Calculated properties

Mo₃CrAl₂C₂ in P3m1, #156, +2.25% shear strain between [1-100] and [11-20] / DFT-PBEsol / reflectivity at 589 nm 40.83 % / 589 nm refractive index 3.237 / imaginary part of the refractive index at 589 nm 1.982 / 193 nm refractive index 2.006 / imaginary part of the refractive index at 193 nm 2.844
HfTiP in P6̄2m, #189, +0.5% uniaxial strain along [11-20] / DFT-PBEsol / reflectivity at 589 nm 58.79 % / 589 nm refractive index 2.740 / imaginary part of the refractive index at 589 nm 3.551 / 193 nm refractive index 2.123 / imaginary part of the refractive index at 193 nm 2.109
Re₂Ir₃Zn in P4/mmm, #123 / DFT (r2SCAN) / reflectivity at 589 nm 61.28 % / 589 nm refractive index 4.085 / imaginary part of the refractive index at 589 nm 4.042 / 193 nm refractive index 1.453 / imaginary part of the refractive index at 193 nm 2.510
PdCu₂Zn₂ in R3̄m, #166, on the lattice of PdAu2Zn2 / DFT-PBEsol / reflectivity at 589 nm 64.79 % / 589 nm refractive index 1.369 / imaginary part of the refractive index at 589 nm 3.153 / 193 nm refractive index 1.163 / imaginary part of the refractive index at 193 nm 1.679
CoNi₃Ge₂ in P4mm, #99 / DFT-PBEsol / reflectivity at 589 nm 56.33 % / 589 nm refractive index 3.405 / imaginary part of the refractive index at 589 nm 3.433 / 193 nm refractive index 1.413 / imaginary part of the refractive index at 193 nm 2.035
WNi₃ in P6₃/mmc, #194 / DFT-PBEsol / reflectivity at 589 nm 65.46 % / 589 nm refractive index 5.194 / imaginary part of the refractive index at 589 nm 4.668 / 193 nm refractive index 1.085 / imaginary part of the refractive index at 193 nm 2.269
Ge₅CdSe₄Te₂ in Pmm2, #25 / rMS-RPBEl / reflectivity at 589 nm 55.75 % / 589 nm refractive index 3.720 / imaginary part of the refractive index at 589 nm 3.369 / 193 nm refractive index 0.843 / imaginary part of the refractive index at 193 nm 2.148
Ca₃ZnO₄ in Amm2, #38 / G0W0+BSE / reflectivity at 589 nm 10.14 % / 589 nm refractive index 1.934
TaMo₂O₈ in P3̄m1, #164 / mTASK / reflectivity at 589 nm 3.510 % / 589 nm refractive index 1.450 / imaginary part of the refractive index at 589 nm 0.093 / 193 nm refractive index 2.023 / imaginary part of the refractive index at 193 nm 1.067
Mn2FePtNi2 in P4mm / MS1 / reflectivity at 589 nm 56.87 % / 589 nm refractive index 3.044 / imaginary part of the refractive index at 589 nm 3.446 / 193 nm refractive index 1.242 / imaginary part of the refractive index at 193 nm 1.780
In2Al2NAs3 in P3m1 / v2-sregTM / reflectivity at 589 nm 30.47 % / 589 nm refractive index 3.412 / imaginary part of the refractive index at 589 nm 0.403 / 193 nm refractive index 1.402 / imaginary part of the refractive index at 193 nm 2.419
In₃B₃N₄As₂ in Amm2, #38 / r²SCAN+D3(BJ) (remark: doubtful: the result may have an error that comes from the set-up or the analysis) / reflectivity at 589 nm 41.38 % / 589 nm refractive index 0.821 / imaginary part of the refractive index at 589 nm 1.512